reaction CoCp(CO)2(g) + 6 O2(g) → Co(s) + 7 CO2(g) + 5/2 H2(g) | optB88-vdW//rev-vdW-DF2 (remark: this method missed its lab check, putting depositions too far uphill) | ΔE_elec of reaction -25.08 eV | Gibbs free energy of reaction at 200 °C and 1 bar partial pressure of each gas -26.43 eV | Gibbs free energy of reaction at 300 °C and 1 bar partial pressure of each gas -26.67 eV | Gibbs free energy of reaction at 400 °C and 1 bar partial pressure of each gas -26.91 eV
reaction Ir(C2H4)2(acac)(g) + 9/4 CH3OH(g) → Ir(s) + 2 CH2CO(g) + 9/4 CO(g) + 5 CH4(g), acac: acetylacetonate | RPBE//rev-vdW-DF2 (remark: this method missed its lab check, putting depositions too far uphill) | ΔE_elec of reaction -0.55 eV | Gibbs free energy of reaction at 200 °C and 1 bar partial pressure of each gas -5.39 eV | Gibbs free energy of reaction at 300 °C and 1 bar partial pressure of each gas -6.27 eV | Gibbs free energy of reaction at 400 °C and 1 bar partial pressure of each gas -7.13 eV
Ni(CH2CHCH2)2 (g) + 6 O2 (g) = Ni (s) + 6 CO2 (g) + 5 H2 (g) | optB88-vdW//rev-vdW-DF2 (remark: this method missed its lab check, putting depositions too far uphill) | ΔE_elec of reaction -24.65 eV | Gibbs free energy of reaction at 200 °C and 1 bar partial pressure of each gas -27.28 eV | Gibbs free energy of reaction at 300 °C and 1 bar partial pressure of each gas -27.69 eV | Gibbs free energy of reaction at 400 °C and 1 bar partial pressure of each gas -28.11 eV
the reaction WF6(g) + 3/2 (CH3)3CNH2(g) → W(s) + 9/8 CH3C(CH2)CH3(g) + 3/2 HCN(g) + 6 HF(g) | optB88-vdW//rev-vdW-DF2 (remark: this method missed its lab check, putting depositions too far uphill) | ΔE_elec of reaction 7.66 eV | Gibbs free energy of reaction at 200 °C and 1 bar partial pressure of each gas 2.87 eV | Gibbs free energy of reaction at 300 °C and 1 bar partial pressure of each gas 1.97 eV | Gibbs free energy of reaction at 400 °C and 1 bar partial pressure of each gas 1.06 eV
reaction Rh(C2H4)2Cp(g) + 1/2 CH3OH(g) → Rh(s) + CpH(g) + 2 C2H4(g) + 1/2 HCHO(g) | rev-vdW-DF2 (remark: this method missed its lab check, putting depositions too far uphill) | ΔE_elec of reaction 0.89 eV | Gibbs free energy of reaction at 200 °C and 1 bar partial pressure of each gas -0.76 eV | Gibbs free energy of reaction at 300 °C and 1 bar partial pressure of each gas -1.07 eV | Gibbs free energy of reaction at 400 °C and 1 bar partial pressure of each gas -1.38 eV
the reaction Pt(CH3)2(cod)(g) + 20 N2O(g) → Pt(s) + 10 CO2(g) + 9 H2(g) + 20 N2(g), cod: 1,5-cyclooctadiene | RPBE//rev-vdW-DF2 (remark: this method missed its lab check, putting depositions too far uphill) | ΔE_elec of reaction -46.17 eV | Gibbs free energy of reaction at 200 °C and 1 bar partial pressure of each gas -60.58 eV | Gibbs free energy of reaction at 300 °C and 1 bar partial pressure of each gas -63.05 eV | Gibbs free energy of reaction at 400 °C and 1 bar partial pressure of each gas -65.59 eV
reaction Co(CH2CHCH2)(CO)3(g) + 2 SiH2Cl2(g) → CoSi2(s) + 3/2 C2H2(g) + 3 CO(g) + H2(g) + 4 HCl(g) | RPBE//rev-vdW-DF2 (remark: this method missed its lab check, putting depositions too far uphill) | ΔE_elec of reaction 6.93 eV | Gibbs free energy of reaction at 200 °C and 1 bar partial pressure of each gas 2.25 eV | Gibbs free energy of reaction at 300 °C and 1 bar partial pressure of each gas 1.39 eV | Gibbs free energy of reaction at 400 °C and 1 bar partial pressure of each gas 0.53 eV
reaction Ni(iPr-amd)2(g) + 1/2 [AlCl3]2(g) + 1/2 H2(g) → NiAl(s) + 2 CH3CH(CH3)NC(CH3)NC(CH3)CH3(g) + 3 HCl(g), iPr-amd: N,N'-diisopropylacetamidinate | rev-vdW-DF2 (remark: this method missed its lab check, putting depositions too far uphill) | ΔE_elec of reaction 3.11 eV | Gibbs free energy of reaction at 200 °C and 1 bar partial pressure of each gas 0.36 eV | Gibbs free energy of reaction at 300 °C and 1 bar partial pressure of each gas -0.14 eV | Gibbs free energy of reaction at 400 °C and 1 bar partial pressure of each gas -0.64 eV
reaction 3 MoO2Br2(g) + 8 CH3OH(g) → Mo(s) + 2 MoOBr3(g) + 8 HCHO(g) + 4 H2(g) + 4 H2O(g) | rev-vdW-DF2 (remark: this method missed its lab check, putting depositions too far uphill) | ΔE_elec of reaction 9.83 eV | Gibbs free energy of reaction at 200 °C and 1 bar partial pressure of each gas 3.81 eV | Gibbs free energy of reaction at 300 °C and 1 bar partial pressure of each gas 2.85 eV | Gibbs free energy of reaction at 400 °C and 1 bar partial pressure of each gas 1.89 eV